Computed values

When triclinic O7Sr2V2 is calculated with r²SCAN, the electronic permittivity is 3.42, the lowest optical vibration at Γ is 46 cm⁻¹, the highest vibration at Γ, with the longitudinal shift is 970 cm⁻¹, the mean frequency of the polar vibrations is 108 cm⁻¹ and the least principal static permittivity is 9.78. We ran r²SCANh on Ag2Ga2SSe3 (No. 5) and found that its electronic permittivity is 6.67, its lowest optical vibration at Γ is 26 cm⁻¹ and its highest vibration at Γ, with the longitudinal shift is 372 cm⁻¹. We ran HSE06, on the structure from r²SCAN on berthierite (FeSb2S4) (Pnma) and found that its electronic permittivity is 9.58. We ran r²SCAN on Cu2ZnSiTe4 (I-4) and found that its electronic permittivity is 11.01, its lowest optical vibration at Γ is 58 cm⁻¹, its highest vibration at Γ, with the longitudinal shift is 340 cm⁻¹ and its polar coupling factor 1/ε∞ − 1/ε0 is 0.0110. We ran HSEsol on MgNaPS4 (No. 82) and found that its electronic permittivity is 3.50, its lowest optical vibration at Γ is 44 cm⁻¹ and its highest vibration at Γ, with the longitudinal shift is 612 cm⁻¹. We ran HSE06, on the structure from r²SCAN on Sr2YOsO6 (P21/c) and found that its electronic permittivity is 4.46. When double perovskite Ba2LuO6Ta is calculated with r²SCAN0, the electronic permittivity is 3.92, the lowest optical vibration at Γ is 26 cm⁻¹ and the highest vibration at Γ, with the longitudinal shift is 855 cm⁻¹. We ran r²SCAN on LiNbO3-type O3SnZn and found that its electronic permittivity is 4.33, its lowest optical vibration at Γ is 111 cm⁻¹ and its highest vibration at Γ, with the longitudinal shift is 704 cm⁻¹. When tetragonal BaO2 is calculated with r²SCAN0, the electronic permittivity is 3.13, the lowest optical vibration at Γ is 176 cm⁻¹ and the highest vibration at Γ, with the longitudinal shift is 979 cm⁻¹. When NaNbO6SnSr (No. 216) is calculated with HSEsol, the electronic permittivity is 3.98, the lowest optical vibration at Γ is -138 cm⁻¹ and the highest vibration at Γ, with the longitudinal shift is 926 cm⁻¹. Experimentally, CdGa2S4 (I-4) has an electronic permittivity of 6.2 (along c, 300 K). We ran r²SCAN on defect chalcopyrite CdGa2S4 and found that its electronic permittivity is 5.36, its lowest optical vibration at Γ is 83 cm⁻¹, its highest vibration at Γ, with the longitudinal shift is 390 cm⁻¹ and its mean frequency of the polar vibrations is 162 cm⁻¹. When O11Te4Y2 (No. 15) is calculated with PBE0, the electronic permittivity is 4.07, the lowest optical vibration at Γ is 39 cm⁻¹ and the highest vibration at Γ, with the longitudinal shift is 838 cm⁻¹. In experiments on V2O5 (Pmmn), the electronic permittivity is 4. We ran r²SCAN on alpha-V2O5 (Pmmn) and found that its electronic permittivity is 5.01, its lowest optical vibration is 66 cm⁻¹, its highest vibration at Γ, with the longitudinal shift is 1109 cm⁻¹, its largest principal refractive index is 2.43 and its largest principal Born charge of V is 6.62 e. When Mg4CdTe5 (I-4) is calculated with HSEsol, the electronic permittivity is 5.39, the lowest optical vibration at Γ is 52 cm⁻¹ and the highest vibration at Γ, with the longitudinal shift is 287 cm⁻¹. When the calcium aluminum oxide Ca3Al2O6 (No. 148) is calculated with PBE0, the electronic permittivity is 2.88, the lowest optical vibration at Γ is -133 cm⁻¹ and the highest vibration at Γ, with the longitudinal shift is 947 cm⁻¹. When the mercury titanium oxide HgTi2O5 (No. 63) is calculated with HSE06, the electronic permittivity is 3.81, the lowest optical vibration at Γ is -31 cm⁻¹ and the highest vibration at Γ, with the longitudinal shift is 1057 cm⁻¹.